DFT results

crystal; system; theory; remark; result
Si–Si bond cleavage by water in the Si cluster model SiH2(OH)-SiF3 in the aqueous phase; 3 further explicit waters, in pure water, associative path; ωB97M-V/C-PCM//B3LYP-D4; "this method missed its lab check; in ωB97M-V/SMD it lies below a neighboring minimum, so is no barrier from that side"; "Gibbs free energy of the second transition state (H transfer) relative to the separated reactants at 25 °C 48.0 kJ mol⁻¹; Gibbs energy of the third transition state relative to the separated reactants (Si-Si breaks, 25 °C) 57.6 kJ/mol; Gibbs free energy change at 25 °C from the separated reactants to transition state 4 (in which 2 H transfers occur) 29.8 kJ mol⁻¹"
HF-induced splitting of Sn(OH)2F-OSn(OH)3 (SnO2 model cluster) at its Sn–O bond with H3O⁺ as co-reactant under aqueous conditions; 3 further explicit waters, etchant at 1 mol/L, its parts already together, a path on which the metal first binds the new group; ωB97M-V/SMD//B3LYP-D4; "this method missed its lab check; in ωB97M-V/SMD it lies below a neighboring minimum, so is no barrier from that side; includes the metal's uptake of water; the metal may hold too few waters; forms with a further bridge, which can be much lower, were left out"; TS2 free energy vs. free reactants (2 H transfers, 25 °C) -105.6 kJ mol⁻¹
the aqueous cleavage of the Si-O bond of Si(OSiH3)F2-OSiH3 (a cluster model of SiO2) by water (helped by H2PO4⁻); 3 further explicit waters, etchant at 1 mol/L, associative path; ωB97M-V/C-PCM//B3LYP-D4; "this method missed its lab check; in ωB97M-V/SMD it lies below a neighboring minimum, so is no barrier from that side"; "Gibbs free energy of the second transition state (H transfer) relative to the separated reactants at 25 °C 20.2 kJ mol⁻¹; ΔG(TS3, H transfer) vs. separated reactants at 25 °C 27.0 kJ mol⁻¹"
Ge-Si bond oxidation in an aqueous medium with H2O2 as the oxidizing agent (SiGe represented by a GeH(SiH3)F-SiH3 cluster); 3 further explicit waters, etchant at 1 mol/L, multistep oxidation; ωB97M-V/SMD//B3LYP-D4; "this method missed its lab check; no saddle was found, so a constrained structure stands in for it"; ΔG of TS2 vs. separated reactants (Ge–Si cleavage, 25 °C) 87.8 kJ mol⁻¹
breaking of the Si-Ge bond in a cluster model of SiGe, Si(SiH3)2(OH)-GeH3, on reaction with F⁻ in the aqueous phase; 3 further explicit waters, etchant at 1 mol/L, associative path; PBE0-D3(BJ)/SMD//B3LYP-D4; "this method missed its lab check; no saddle was found, so a constrained structure stands in for it"; ΔG of TS2 vs. separated reactants (Si–Ge cleavage, 25 °C) 70.6 kJ mol⁻¹
the aqueous cleavage of the Si-Cl bond of Si(SiH3)3-Cl (a cluster model of silicon after a halogen's etch) by NH3; 3 further explicit waters, etchant at 1 mol/L, associative path; ωB97M-V/C-PCM//B3LYP-D4; "this method missed its lab check; no saddle was found, so a constrained structure stands in for it"; ΔG of TS2 vs. separated reactants (Si–Cl cleavage, 25 °C) 42.4 kJ mol⁻¹
the aqueous cleavage of the Si-O bond of Si(OSiH3)2(CH3)-OSiH3 (a cluster model of a low-k organosilicate) by HF with H3PO4; 3 further explicit waters, etchant at 1 mol/L, its parts already together, associative path; ωB97M-V/C-PCM//B3LYP-D4; "this method missed its lab check; in ωB97M-V/SMD it lies below a neighboring minimum, so is no barrier from that side"; TS2 free energy vs. free reactants (2 H transfers, 25 °C) 81.5 kJ mol⁻¹
aqueous-phase hydrolysis of the Si-O linkage by water in the Si(OH)3-OSiF3 cluster representing SiO2; 3 further explicit waters, in pure water, associative path; r2SCAN-D4/SMD//B3LYP-D4; "this method missed its lab check; in ωB97M-V/SMD it lies below a neighboring minimum, so is no barrier from that side"; Gibbs free energy of the second transition state (H transfer) relative to the separated reactants at 25 °C 34.5 kJ mol⁻¹
aqueous-phase hydrolysis of the Ga-P linkage by water in the Ga(OH)2(H2O)-PH2 cluster representing GaP; 3 further explicit waters, in pure water, hydrolysis; PBE0-D3(BJ)/SMD//B3LYP-D4; "this method missed its lab check; in ωB97M-V/SMD it lies below a neighboring minimum, so is no barrier from that side; includes the metal's uptake of water; the metal may hold too few waters"; ΔG of TS2 vs. separated reactants (Ga–P cleavage, 25 °C) 9.0 kJ mol⁻¹
Si–O bond cleavage in Si(OH)3-OSi(OSiH3)3 (a cluster model of SiO2) by HF in aqueous solution; 3 further explicit waters, etchant at 1 mol/L, associative path; ωB97M-V/C-PCM//B3LYP-D4; "this method missed its lab check; in ωB97M-V/SMD it lies below a neighboring minimum, so is no barrier from that side"; Gibbs free energy of the second transition state (H transfer) relative to the separated reactants at 25 °C 28.8 kJ mol⁻¹
the aqueous cleavage of the B-O bond of BF2-OSi(OH)3 (a cluster model of borosilicate glass) by HF; 3 further explicit waters, etchant at 1 mol/L, associative path; DLPNO-CCSD(T)/CBS//B3LYP-D4 plus ωB97M-V/SMD solvation; "this method missed its lab check; no saddle was found, so a constrained structure stands in for it"; ΔG_TS2 (B-O breaking + H transfer, T = 25 °C, relative to the free reactants) 35.2 kJ mol⁻¹
aqueous cleavage of the Si-O bond of SiF-O at a corner of the cage Si4O6, whose other corners bear H (a cluster model of SiO2) by HF with H3O⁺; 3 further explicit waters, etchant at 1 mol/L, its parts already together, associative path; PBE0-D3(BJ)/SMD//B3LYP-D4; "this method missed its lab check; in ωB97M-V/SMD it lies below a neighboring minimum, so is no barrier from that side"; ΔG_TS2 (Si-O breaking + H transfer, T = 25 °C, relative to the free reactants) 23.6 kJ mol⁻¹
the aqueous cleavage of the Si-N bond of Si(OH)3-NHSiH3 (a cluster model of silicon nitride) by acid hydrolysis with H3O⁺; 3 further explicit waters, etchant at 1 mol/L, associative path; DLPNO-CCSD(T)/CBS//B3LYP-D4 plus ωB97M-V/SMD solvation; "this method missed its lab check; in ωB97M-V/SMD it lies below a neighboring minimum, so is no barrier from that side"; Gibbs free energy of the second transition state (H transfer) relative to the separated reactants at 25 °C 34.7 kJ mol⁻¹
the aqueous cleavage of the Si-O bond of Si(OH)2-O in the ring Si(OH)2O(SiH2O)2 (a cluster model of strained SiO2) by HF; 3 further explicit waters, etchant at 1 mol/L, associative path; LC-ωPBE-D3(BJ)/SMD//B3LYP-D4; "this method missed its lab check; in ωB97M-V/SMD it lies below a neighboring minimum, so is no barrier from that side"; ΔG_TS2 (Si-O breaking + H transfer, T = 25 °C, relative to the free reactants) 45.7 kJ mol⁻¹
the aqueous cleavage of the Hf-O bond of Hf(OH)2F-OHf(OH)3 (a cluster model of HfO2) by H3PO4; 3 further explicit waters, etchant at 1 mol/L, a path on which the metal first binds the new group; PBE0-D3(BJ)/SMD//B3LYP-D4; "this method missed its lab check; in ωB97M-V/SMD it lies below a neighboring minimum, so is no barrier from that side; includes the metal's uptake of water; the metal may hold too few waters; forms with a further bridge, which can be much lower, were left out"; Gibbs free energy of the second transition state (H transfer) relative to the separated reactants at 25 °C -76.1 kJ mol⁻¹
the aqueous cleavage of the Si-N bond of Si(NH2)(OH)2-N(SiH3)2 (a cluster model of silicon nitride) by HF; 3 further explicit waters, etchant at 1 mol/L, associative path; ωB97M-V/SMD//B3LYP-D4; "this method missed its lab check; in ωB97M-V/SMD it lies below a neighboring minimum, so is no barrier from that side"; "Gibbs free energy of the second transition state (H transfer) relative to the separated reactants at 25 °C 39.6 kJ mol⁻¹; free energy of the third transition state (2 hydrogen transfers) relative to the isolated reactants at 25 °C 43.5 kJ mol⁻¹"
wet-etch step in which aqueous NH3 cleaves the Si-H bond on silicon (modeled as the cluster Si(SiH3)3-H); 3 further explicit waters, etchant at 1 mol/L, direct path with no adduct; LC-ωPBE-D3(BJ)/SMD//B3LYP-D4; "this method missed its lab check; in ωB97M-V/SMD it lies below a neighboring minimum, so is no barrier from that side"; Gibbs free energy of the second transition state (H transfer) relative to the separated reactants at 25 °C 153.3 kJ mol⁻¹
the aqueous cleavage of the Si-O bond of Si(OSiH3)2F-OSiH3 (a cluster model of SiO2) by H3PO4 with H3O⁺; 3 further explicit waters, etchant at 1 mol/L, its parts already together, associative path; r2SCAN-D4/SMD//B3LYP-D4; "this method missed its lab check; in ωB97M-V/SMD it lies below a neighboring minimum, so is no barrier from that side"; Gibbs free energy of the second transition state (H transfer) relative to the separated reactants at 25 °C 49.3 kJ mol⁻¹
the aqueous oxidation of the Ge-H bond of Ge(SiH3)2F-H (a cluster model of SiGe) by peracetic acid; 3 further explicit waters, etchant at 1 mol/L, multistep oxidation; ωB97M-V/SMD//B3LYP-D4; "this method missed its lab check; probably too high, as this functional overestimates saddles with a long O-O bond"; Gibbs energy of the second transition state relative to the separated reactants (Ge-O forms, H-O forms, Ge-H breaks and O-O breaks, 25 °C) 125.6 kJ/mol
the aqueous cleavage of the Si-O bond of SiF3-OB(OH)2 (a cluster model of borosilicate glass) by water; 3 further explicit waters, in pure water, associative path; PBE0-D3(BJ)/SMD//B3LYP-D4; "this method missed its lab check; in ωB97M-V/SMD it lies below a neighboring minimum, so is no barrier from that side"; "Gibbs free energy of the second transition state (H transfer) relative to the separated reactants at 25 °C 2.4 kJ mol⁻¹; fourth transition-state free energy with respect to infinitely separated reactants (silicon–oxygen bond cleavage, 25 °C) 19.1 kJ mol⁻¹"
aqueous cleavage of the Ge-F bond of [GeF5-F]²⁻ by water; 3 further explicit waters, in pure water, dissociative path; r2SCAN-D4/SMD//B3LYP-D4; "this method missed its lab check; in ωB97M-V/SMD it lies below a neighboring minimum, so is no barrier from that side; continuum solvation is poor at so high a charge"; ΔG of TS2 vs. separated reactants (Ge–O formation, 25 °C) 77.2 kJ mol⁻¹
the aqueous cleavage of the Si-N bond of SiH-NH at a corner of the cage Si4(NH)6, whose other corners bear H (a cluster model of silicon nitride) by water (helped by H3PO4); 3 further explicit waters, etchant at 1 mol/L, associative path; ωB97M-V/SMD//B3LYP-D4; "this method missed its lab check; in ωB97M-V/SMD it lies below a neighboring minimum, so is no barrier from that side"; ΔG_TS2 (Si-N breaking + H transfer, T = 25 °C, relative to the free reactants) -15.0 kJ mol⁻¹
the aqueous cleavage of the Si-O bond of Si(OH)3-OB(OH)3⁻ (a cluster model of borosilicate glass) by HF with H3O⁺; 3 further explicit waters, etchant at 1 mol/L, its parts already together, associative path; ωB97M-V/C-PCM//B3LYP-D4; "this method missed its lab check; in ωB97M-V/SMD it lies below a neighboring minimum, so is no barrier from that side"; "Gibbs free energy of the second transition state (H transfer) relative to the separated reactants at 25 °C -29.1 kJ mol⁻¹; fourth transition-state free energy with respect to infinitely separated reactants (hydrogen transfer, 25 °C) -33.5 kJ mol⁻¹"
the aqueous oxidation of the Ge-Si bond of Ge(SiH3)(OH)2-SiH3 (a cluster model of SiGe) by HOCl; 3 further explicit waters, etchant at 1 mol/L, multistep oxidation; r2SCAN-D4/SMD//B3LYP-D4; "this method missed its lab check; in ωB97M-V/SMD it lies below a neighboring minimum, so is no barrier from that side"; Gibbs free energy of the second transition state (H transfer) relative to the separated reactants at 25 °C 27.4 kJ mol⁻¹
wet-etch step in which aqueous HF cleaves the Si-H bond on silicon (modeled as the cluster SiH(SiH3)2-H); 3 further explicit waters, etchant at 1 mol/L, associative path; LC-ωPBE-D3(BJ)/SMD//B3LYP-D4; "this method missed its lab check; in ωB97M-V/SMD it lies below a neighboring minimum, so is no barrier from that side"; G_rel of the second TS (Si–H bond rupture with H transfer, 25 °C, zero at the isolated reactants) 83.6 kJ mol⁻¹
aqueous cleavage of the B-N bond of B(OH)2-NHB(NH2)2 (a cluster model of boron nitride) by water (helped by H3PO4); 3 further explicit waters, etchant at 1 mol/L, associative path; LC-ωPBE-D3(BJ)/SMD//B3LYP-D4; "this method missed its lab check; in ωB97M-V/SMD it lies below a neighboring minimum, so is no barrier from that side"; Gibbs free energy of the second transition state (H transfer) relative to the separated reactants at 25 °C 11.3 kJ mol⁻¹
aqueous reaction Si(NH2)3-N(SiH3)2 + H3PO4 + H3O⁺ (Si–N cleavage, silicon nitride cluster model); 3 further explicit waters, etchant at 1 mol/L, its parts already together, associative path; LC-ωPBE-D3(BJ)/SMD//B3LYP-D4; "this method missed its lab check; in ωB97M-V/SMD it lies below a neighboring minimum, so is no barrier from that side"; "Gibbs free energy of the second transition state (H transfer) relative to the separated reactants at 25 °C -98.5 kJ mol⁻¹; fourth transition-state free energy with respect to infinitely separated reactants (hydrogen transfer, 25 °C) -143.0 kJ mol⁻¹"
aqueous Si-Ge scission with OH⁻ as the etching species (SiH3-GeH3 cluster for SiGe); 3 further explicit waters, etchant at 1 mol/L, associative path; r2SCAN-D4/SMD//B3LYP-D4; "this method missed its lab check; no saddle was found, so a constrained structure stands in for it; in ωB97M-V/SMD it lies below a neighboring minimum, so is no barrier from that side"; ΔG of TS2 vs. separated reactants (Si–Ge cleavage, 25 °C) 30.4 kJ mol⁻¹
aqueous cleavage of the Si-O bond of Si((CH2)3NH2)(OH)2-OSiH3 (a cluster model of a low-k film or a silane's monolayer) by HF with H3O⁺; 3 further explicit waters, etchant at 1 mol/L, its parts already together, associative path; LC-ωPBE-D3(BJ)/SMD//B3LYP-D4; "this method missed its lab check; in ωB97M-V/SMD it lies below a neighboring minimum, so is no barrier from that side"; Gibbs free energy of the second transition state (H transfer) relative to the separated reactants at 25 °C -14.9 kJ mol⁻¹
Si–Ge bond cleavage in SiH2(OH)-Ge(SiH3)3 (a cluster model of SiGe) by HF in aqueous solution; 3 further explicit waters, etchant at 1 mol/L, associative path; r2SCAN-D4/SMD//B3LYP-D4; "this method missed its lab check; in ωB97M-V/SMD it lies below a neighboring minimum, so is no barrier from that side; the vibrations don't confirm a saddle"; ΔG of TS2 vs. separated reactants (Si–Ge cleavage, 25 °C) 40.9 kJ mol⁻¹
the aqueous cleavage of the Si-O bond of SiF3-OSiH3 (a cluster model of SiO2) by HF with HCl; 3 further explicit waters, etchant at 1 mol/L, its parts already together, associative path; LC-ωPBE-D3(BJ)/SMD//B3LYP-D4; "this method missed its lab check; in ωB97M-V/SMD it lies below a neighboring minimum, so is no barrier from that side"; "Gibbs free energy of the second transition state (H transfer) relative to the separated reactants at 25 °C 31.7 kJ mol⁻¹; Gibbs energy of the third activated complex (Si-O bond forming) minus the summed Gibbs energies of the individual reactants at 25 °C 34.5 kJ mol⁻¹"
hydrolysis of Si(OH)2F–OSiH3 (a cluster mimicking SiO2) at the Si–O bond promoted by HF(aq); 3 further explicit waters, etchant at 1 mol/L, associative path; LC-ωPBE-D3(BJ)/SMD//B3LYP-D4; "this method missed its lab check; in ωB97M-V/SMD it lies below a neighboring minimum, so is no barrier from that side"; Gibbs free energy of the second transition state (H transfer) relative to the separated reactants at 25 °C 55.7 kJ mol⁻¹